Computed values

Formula, Symmetry, System, Functional, Remark, Result, experimental value
CuAl2-type FeSn2(101) surface, -, slab thickness = 8.1 Å, r2SCAN, not the ground state, density of states within about 0.2 eV of the Fermi level 0.551 states/eV per atom; spin polarisation near the Fermi level -19.20 %; largest spin moment on one atom 2.666 μB, -
Al2AsSb, R3m, -, PBE, -, lowest optical phonon at the zone centre (negative if imaginary) 60.05 cm⁻¹, -
H4CoO2Cl2, No. 12, "Fe replacing Co, on 1 of 4 sublattice sites", WC, doubtful: it includes the strain energy of another functional's geometry, substitution energy -0.39 eV, -
NiAs-type CrSb, P63/mmc, -, PBEsol, -, lattice constant a 3.946 Å; lattice constant c 5.729 Å; density 7.469 g/cm³; mean distance to the nearest neighbour 2.691 Å; shortest distance between two atoms 2.691 Å, "a = 4.14 Å (β hP4), density = 7.11 g/cm³ (hexagonal, 298 K)"
copper gallium sulfide (CuGaS2), No. 166, "Ge replacing Ga, on 1 of 7 sublattice sites", vdW-DF, -, density of states within about 0.4 eV of the Fermi level 0.359 states/eV per atom, -
TiIn intermetallic, No. 74, -, PBEsol, -, "density of states within about 0.4 eV of the Fermi level 0.851 states/eV per atom; Drude plasma energy (mean over directions) 2.948 eV; resistivity times mean free path, ρλ (mean over directions) 19.05 10⁻¹⁶ Ω m²", -
ScSbSe2Te, No. 160, -, PBE+D3(BJ), -, shear modulus (Hill average) 27.31 GPa; Young's modulus (Hill average) 67.70 GPa; elastic constant C11 89.08 GPa; elastic constant C12 24.20 GPa; elastic constant C13 24.41 GPa, -
Sb4Se3Te3, -, "Bi replacing Te (site 2 of 3) in a sheet, dopant: Bi, 16.7%", LDA (VWN), "doubtful: the moment doesn't fit the electron count, so bands are partly filled on this k-mesh", net spin moment of the cell 0.667 μB; largest spin moment on one atom 0.063 μB, -
SnBiSbTe4, R3m, "sheet, 1 layer", rVV10, doubtful, electron affinity 4.48 eV, -
MgIn2, C2/m, "(010) surface, 6.5 Å film", PBEsol, -, density of states within about 0.2 eV of the Fermi level 0.564 states/eV per atom, -
lanthanum lutetium oxide (LaLuO3), No. 156, "(11-20) face, slab thickness = 3.8 Å", MACE-MPA-0 (machine-learned potential), -, surface energy 1.00 J/m², -
NiSnSb2, R3m, -, SevenNet-0 (machine-learned potential), -, elastic constant C44 3.51 GPa; Poisson's ratio (Hill average) 0.440; longitudinal speed of sound in a polycrystal 3.092 km/s; transverse speed of sound in a polycrystal 1.010 km/s; elastic Debye temperature 111.7 K, -